Simulation summary

Ba2CoO3 [Immm] by HSE (remark: doubtful) -> theoretical electronic band gap 2.19 eV